Simulation summary

Q: What does LAK give for In2SeS in C2/m (remark: doubtful: it includes the strain energy of another functional's geometry)?
A: The formation enthalpy is -0.69 eV atom⁻¹.

Task: estimate the MACE-MPA-0 (machine-learned potential) result for a two-dimensional crystal of MnBiSbTe₄ in R3m (1 monolayer) (remark: doubtful: it includes the strain energy of another functional's geometry).
Answer: formation enthalpy -0.17 eV atom⁻¹

Q: What does LAK give for NbWAl6 in P4/mmm?
A: The formation enthalpy is -0.32 eV atom⁻¹.

Q: What does MACE-MPA-0+D3(BJ) (machine-learned potential) give for ZnCdP₂O₇ in C2?
A: The formation enthalpy is -2.14 eV atom⁻¹.

Task: estimate the PBEsol result for Al₃InGa₂P₃As₃ in Cm.
Answer: formation enthalpy -0.39 eV atom⁻¹

Task: estimate the PBE result for ordered AlP₀.₂₅As₀.₅Sb₀.₂₅ in Pmm2.
Answer: formation enthalpy -0.41 eV atom⁻¹

Task: estimate the r2SCAN result for Rb3Bi in P63/mmc (remark: doubtful: it includes the strain energy of another functional's geometry).
Answer: formation enthalpy -0.48 eV atom⁻¹

Task: estimate the PBE+D3(BJ) result for a two-dimensional crystal of TiSn₂SSe₅ in Cm (1 monolayer).
Answer: formation enthalpy -0.49 eV atom⁻¹

Q: What does PBEsol give for yttrium aluminum tin germanide (Y₂AlSnGe₂) in C2/m (remark: doubtful: it includes the strain energy of another functional's geometry)?
A: The formation enthalpy is -0.65 eV atom⁻¹.

Q: What does MACE-MPA-0 (machine-learned potential) give for Mg₃TeSe₂ in Cmc2₁?
A: The formation enthalpy is -1.14 eV atom⁻¹.

Task: estimate the PBEsol result for Cd2SSe in P4/mmm.
Answer: formation enthalpy -0.50 eV atom⁻¹

Task: estimate the PET-OMat-S+D3(BJ) (machine-learned potential) result for scandium aluminum nitride (Sc₅AlN₆) in P2/m.
Answer: formation enthalpy -1.96 eV atom⁻¹

Task: estimate the PET-OMAD-S (machine-learned potential) result for TiAl2 in I41/amd.
Answer: formation enthalpy -0.43 eV atom⁻¹

Q: What does PBE+D3(BJ) give for TiPtSe3Te in Cm?
A: The formation enthalpy is -0.64 eV atom⁻¹.

Q: What does PBE give for GaScSb2SeTe5 in Pm?
A: The formation enthalpy is -0.44 eV atom⁻¹.

Q: What does LDA give for Zr₁₀SiAsSb₆ in P3̄1m?
A: The formation enthalpy is -0.93 eV atom⁻¹.